First-principles data

[dielectric-dependent range-separated hybrid r2SCAN] free-standing 2H-MoSe2 monolayer with an adsorbed Li atom (remark: the defect holds the carrier little better than the perfect sheet does; a charge is only barely stable; such values missed their lab check): transition level above valence band (0/-1) = 2.43 eV, transition level below conduction band (0/-1) = 0.00 eV, transition level relative to the vacuum level (0/-1) = -3.55 eV
[dielectric-dependent range-separated hybrid r2SCAN] Ge on In's site beside a vacancy of Se in free-standing monolayer InSe (remark: such values missed their lab check): transition level above valence band (+1/0) = 1.48 eV, transition level below conduction band (+1/0) = 1.70 eV, transition level relative to the vacuum level (+1/0) = -5.47 eV, transition level above valence band (0/-1) = 2.01 eV, transition level below conduction band (0/-1) = 1.17 eV, transition level relative to the vacuum level (0/-1) = -4.94 eV
[DD-r2SCAN] 4H-CSi, N(i)–P(C) center, lowest formation energy configuration for each q (remark: the pair may not be bound; its two charges lie on unlike sites or axes; not checked against measurements): transition level above valence band (+2/0) = 1.01 eV, pressure coefficient of the transition level's height above the valence band (+2/0) = 10 meV/GPa, pressure coefficient of the transition level's depth below the conduction band (+2/0) = -7 meV/GPa
[HSE06] rhombohedral AlF3, Co(Al) (remark: less sure for a partly filled d or f shell; the host's gap may be too narrow; this method missed its lab check): transition level above valence band (+1/0) = 1.03 eV, transition level below conduction band (+1/0) = 9.50 eV, transition level above valence band (0/-1) = 4.89 eV, transition level below conduction band (0/-1) = 5.65 eV
[DD-RSH-CAM] HfO2 (space group Pca21), interstitial Ag (remark: a lower state may be missing; the carriers may be the host's own; less sure for a partly filled d or f shell; this method missed its lab check): transition level above valence band (+3/+2) = 1.15 eV, transition level below conduction band (+3/+2) = 5.95 eV, transition level above valence band (+2/+1) = 1.83 eV, transition level below conduction band (+2/+1) = 5.27 eV, transition level above valence band (+1/-1) = 5.27 eV, transition level below conduction band (+1/-1) = 1.84 eV
[DD-r2SCAN] cuprite Cu2O, H(i)–Cl(O) center, lowest formation energy configuration for each q (remark: not checked against measurements): transition level above valence band (0/-1) = 1.49 eV, pressure coefficient of the transition level's height above the valence band (0/-1) = -63 meV/GPa, pressure coefficient of the transition level's depth below the conduction band (0/-1) = 84 meV/GPa
[r2SCAN with HSE06 band edges] zinc-blende BP (space group F-43m), Cu on B's site (remark: less sure for a partly filled d or f shell; may be too deep; this method missed its lab check): transition level above valence band (+1/0) = 0.44 eV, transition level below conduction band (+1/0) = 1.52 eV
[DD-RSH-CAM] HfO4Zr (space group No. 2), Ga(Hf), atomically ordered alloy (remark: not converged with the cell's size; the carriers may be the host's own; a charge may not be stable; this method missed its lab check): transition level above valence band (-1/-2) = 6.11 eV, transition level below conduction band (-1/-2) = 0.41 eV
[HSE06 + a hydrogenic model with r2SCAN's band mass] β-Ga2O3 (space group C2/m), interstitial Ag (remark: a lower state may be missing; less sure for a partly filled d or f shell; the host's gap may be too narrow; this method missed its lab check): transition level above valence band (+1/0) = 4.19 eV, transition level below conduction band (+1/0) = 0.03 eV
[rev-vdW-DF2] a vacancy of Se beside a vacancy of Se in the same plane in free-standing monolayer 1T-SnSe2 (remark: depends on the cell's size; such values missed their lab check): transition level above valence band (+1/0) = 0.36 eV, transition level below conduction band (+1/0) = 0.36 eV, transition level relative to the vacuum level (+1/0) = -5.82 eV
[G₀W₀@r2SCAN + r2SCAN relaxation energies] GaInO4Zn (space group No. 160), Pb(Zn) (remark: spin-orbit coupling matters here, and is left out; the host's gap may be too narrow; not converged with the cell's size; not checked against measurements): transition level above valence band (+2/+1) = 2.31 eV, transition level above valence band (+1/0) = 2.57 eV
[DD-RSH-CAM] zincblende SeZn (space group No. 216), As(i) (remark: a lower state may be missing; a charge may not be stable; this method missed its lab check): transition level above valence band (+1/0) = 1.89 eV, transition level below conduction band (+1/0) = 1.19 eV, transition level above valence band (0/-1) = 1.96 eV, transition level below conduction band (0/-1) = 1.12 eV